Compound; Space group; Case; Theory; Remark; Result; expt.
NaO3; I4/mcm; -; SevenNet-l3i5 (machine-learned potential); -; "elastic modulus C44 3.60 GPa; Poisson's ratio νH in the Hill approximation 0.343"; -
Na; No. 229; -; PBEsol; -; "elastic modulus C44 6.41 GPa; Poisson's ratio νH in the Hill approximation 0.341"; C44 = 4.2 GPa (bcc), Poisson's ratio = 0.32 (bcc, polycrystal, derived from measured elastic moduli)
Sr2Pt5Cd5 intermetallic; No. 187; -; PET-OMat-S (machine-learned potential); -; elastic modulus C44 26.44 GPa; -
rhombohedral Sb2Se3; No. 166; -; PET-OMat-S+D3(BJ) (machine-learned potential); -; "elastic modulus C44 24.03 GPa; Poisson's ratio νH in the Hill approximation 0.289"; -
VMoC2 (vanadium molybdenum carbide); No. 123; -; MACE-MPA-0 (machine-learned potential); -; "elastic modulus C44 126.0 GPa; Poisson's ratio νH in the Hill approximation 0.296; longitudinal wave velocity of the polycrystalline aggregate 8.857 km/s; polycrystalline transverse sound velocity 4.767 km/s; Debye temperature from elastic constants 741.2 K"; -
HgZn5Se2Te4; No. 156; -; PET-OMat-S (machine-learned potential); -; "elastic modulus C44 17.01 GPa; Poisson's ratio νH in the Hill approximation 0.301; longitudinal wave velocity of the polycrystalline aggregate 3.495 km/s; polycrystalline transverse sound velocity 1.866 km/s; Debye temperature from elastic constants 202.6 K"; -
In2PSb; No. 115; -; PBEsol; doubtful; "elastic modulus C44 30.49 GPa; Poisson's ratio νH in the Hill approximation 0.311; Vickers hardness (empirical model) 3.420 GPa; longitudinal wave velocity of the polycrystalline aggregate 3.934 km/s; polycrystalline transverse sound velocity 2.062 km/s; Debye temperature from elastic constants 221.5 K"; -
Cs2TaNbO6 (cesium tantalum niobium oxide); No. 123; -; MACE-MPA-0 (machine-learned potential); -; "elastic modulus C44 105.4 GPa; Poisson's ratio νH in the Hill approximation 0.237; longitudinal wave velocity of the polycrystalline aggregate 6.489 km/s; polycrystalline transverse sound velocity 3.810 km/s; Debye temperature from elastic constants 516.4 K"; -
Mn2OTe; P3m1; -; MACE-MPA-0 (machine-learned potential); doubtful: it relaxed to a cell whose proportions differ from the given one's by over 8%; "elastic modulus C44 6.30 GPa; Poisson's ratio νH in the Hill approximation 0.392; longitudinal wave velocity of the polycrystalline aggregate 3.644 km/s; polycrystalline transverse sound velocity 1.536 km/s; Debye temperature from elastic constants 185.9 K"; -
ZrRuC (zirconium ruthenium carbide); No. 189; -; PET-OMat-S (machine-learned potential); -; elastic modulus C44 136.5 GPa; -
LiHgAs3O6; No. 146; -; MACE-MPA-0 (machine-learned potential); -; "elastic modulus C44 4.99 GPa; Poisson's ratio νH in the Hill approximation 0.339; longitudinal wave velocity of the polycrystalline aggregate 2.915 km/s; polycrystalline transverse sound velocity 1.438 km/s; Debye temperature from elastic constants 177.9 K"; -
RbKNb2O6 (rubidium potassium niobium oxide); No. 123; -; SevenNet-l3i5 (machine-learned potential); -; "elastic modulus C44 82.70 GPa; Poisson's ratio νH in the Hill approximation 0.247; longitudinal wave velocity of the polycrystalline aggregate 7.921 km/s; polycrystalline transverse sound velocity 4.590 km/s; Debye temperature from elastic constants 636.2 K"; -
NaLiAg2Se2; P4mm; -; PBEsol; -; "elastic modulus C44 8.96 GPa; Poisson's ratio νH in the Hill approximation 0.349; longitudinal wave velocity of the polycrystalline aggregate 3.329 km/s; polycrystalline transverse sound velocity 1.603 km/s; Debye temperature from elastic constants 198.3 K"; -
TiTaNb2Co8 intermetallic; No. 160; -; MACE-MPA-0 (machine-learned potential); -; "elastic modulus C44 67.26 GPa; Poisson's ratio νH in the Hill approximation 0.353; longitudinal wave velocity of the polycrystalline aggregate 5.736 km/s; polycrystalline transverse sound velocity 2.737 km/s; Debye temperature from elastic constants 392.8 K"; -
Ta6AlSiC4; No. 187; -; PET-OMAD-S (machine-learned potential); -; "elastic modulus C44 169.4 GPa; Poisson's ratio νH in the Hill approximation 0.276; longitudinal wave velocity of the polycrystalline aggregate 5.436 km/s; polycrystalline transverse sound velocity 3.023 km/s; Debye temperature from elastic constants 428.0 K"; -
Ba2ZrPbO6 (barium zirconium lead oxide); No. 123; -; SevenNet-0 (machine-learned potential); -; elastic modulus C44 62.69 GPa; -
Na4MnTe2Cl2; No. 139; -; SevenNet-l3i5 (machine-learned potential); not the ground state; elastic modulus C44 7.20 GPa; -
Pb2HfNbO6 (lead hafnium niobium oxide); No. 107; -; MACE-MPA-0 (machine-learned potential); -; "elastic modulus C44 20.02 GPa; Poisson's ratio νH in the Hill approximation 0.361; longitudinal wave velocity of the polycrystalline aggregate 4.174 km/s; polycrystalline transverse sound velocity 1.945 km/s; Debye temperature from elastic constants 267.7 K"; -
ZnHgSeTe; No. 156; -; PBE; doubtful; "elastic modulus C44 14.10 GPa; Poisson's ratio νH in the Hill approximation 0.330; longitudinal wave velocity of the polycrystalline aggregate 3.153 km/s; polycrystalline transverse sound velocity 1.589 km/s; Debye temperature from elastic constants 170.0 K"; -
B2 InLa; -; -; r²SCAN; -; "elastic modulus C44 39.95 GPa; Poisson's ratio νH in the Hill approximation 0.311; longitudinal wave velocity of the polycrystalline aggregate 3.447 km/s; polycrystalline transverse sound velocity 1.805 km/s; Debye temperature from elastic constants 191.3 K"; -
CaPd5 intermetallic; No. 191; with the lattice vectors of CaCu5; CHGNet 0.3.0 (machine-learned potential); -; "elastic modulus C44 110.8 GPa; Poisson's ratio νH in the Hill approximation 0.370; longitudinal wave velocity of the polycrystalline aggregate 6.397 km/s; polycrystalline transverse sound velocity 2.901 km/s; Debye temperature from elastic constants 393.7 K"; -
ZnSnO3 (zinc tin oxide); No. 155; -; rigid-ion Morse (force field); -; "elastic modulus C44 74.65 GPa; Poisson's ratio νH in the Hill approximation 0.296; longitudinal wave velocity of the polycrystalline aggregate 6.144 km/s; polycrystalline transverse sound velocity 3.308 km/s; Debye temperature from elastic constants 492.3 K"; -
Th2PdAu3 intermetallic; No. 187; -; MACE-MPA-0 (machine-learned potential); -; "elastic modulus C44 15.39 GPa; Poisson's ratio νH in the Hill approximation 0.427; longitudinal wave velocity of the polycrystalline aggregate 3.013 km/s; polycrystalline transverse sound velocity 1.077 km/s; Debye temperature from elastic constants 128.7 K"; -
Ta3Nb4TiC4 (tantalum niobium titanium carbide); No. 156; -; MACE-MPA-0 (machine-learned potential); -; elastic modulus C44 64.23 GPa; -